DFT results

amorphous Al2O3 on amorphous In3GaZn2O8, Al atom (bonded to 6 O at 1.82 to 2.16 Å; 4.1 Å into the amorphous Al2O3 from the interface) in a stack by hybrid DFT (HSE06) (remark: one small model of the interface) => IAO-derived net atomic charge q(Al) in the ground state 1.30 e
amorphous Al2O3 on amorphous SiO2, Al atom (bonded to 6 O at 1.85 to 2.13 Å; 1.3 Å into the amorphous Al2O3 from the interface) in a stack by hybrid DFT (HSE06) (remark: one small model of the interface) => IAO-derived net atomic charge q(Al) in the ground state 1.31 e
Al2O3 on 4H-SiC(0001), Al atom (bonded to 3 O at 1.81 to 1.85 Å and 1 C at 2.02 Å; 1.3 Å into the amorphous Al2O3 from the interface at the C face (000-1) of 4H-SiC) in a stack by hybrid DFT (HSE06) (remark: one small model of the interface) => IAO-derived net atomic charge q(Al) in the ground state 1.20 e